HSE06 run on CeTi2O6 in C2/c finished: calculated smallest valence-to-conduction band separation at the same k-point = 3.26 eV; vs experiment: CeTi2O6 (C2/m): band gap = 2.7 eV
r²SCAN run on Sr2CaMoO6 in P21/c finished: mass density = 4.90 g/cm3, energy relative to competing phases = -21 meV per atom, atomisation energy per atom = 5.77 eV/atom
r²SCAN run on Hf₃O₁₂Sr₄Ti in P1̄, triclinic finished: net spin moment = 0.0 μB per atom
HSE06 run on InGaSeS2 in Cc finished: E_f = -0.7 eV/atom
r²SCAN run on Mg6InGa3 in P21/m finished: mass density = 3.89 g/cm3, energy relative to competing phases = 47 meV per atom, atomisation energy per atom = 2.23 eV/atom, density of states at the Fermi level = 0.36 per eV per atom
r²SCAN run on In₈O₁₉Ra₈ in Cm, monoclinic finished: net spin moment = 0.0 μB per atom
r²SCAN run on La₂Pd₃Si in Pmm2, orthorhombic, (110) surface finished: surface formation energy = 1.0 J m-2
Boltzmann equation in r²SCAN+rVV10 run on AsMgPSn in I2₁2₁2₁, orthorhombic finished: coherence fraction κ_C/(κ_P + κ_C) at 300 K from r2SCAN BTE calculations = 0.64 %, max-to-min anisotropy ratio of the phonon thermal conductivity at 300 K from r²SCAN BTE calculations = 1.07, smallest principal value of the lattice thermal conductivity tensor at 300 K from the Boltzmann transport equation with r²SCAN = 12.28 W/mK, mean phonon Γ/ω at 300 K (r2SCAN BTE) = 0.84 %, κ_l,avg (300 K, phonon BTE, r2SCAN) = 12.75 W/mK
r²SCAN+rVV10 run on BiGe₂In in I4̄2d, tetragonal finished: hardening of the highest Raman-active phonon for 1% linear compression = 10.1 1/cm
r²SCAN run on hexagonal FeInO₃ finished: largest atomic magnetic moment = 3.69 μB, net magnetization = 0.00 T, energy of the lowest non-ferromagnetic order relative to the ferromagnetic state = -272 meV per magnetic atom
r²SCAN+rVV10 run on AsCsF₄O in P2₁/c, monoclinic, (001) surface finished: ionisation energy = 7.0 eV
r²SCAN run on HfNi₂Si₃ in I4/mmm, tetragonal, (118) surface, without spin polarization finished: surface formation energy = 2.1 J m-2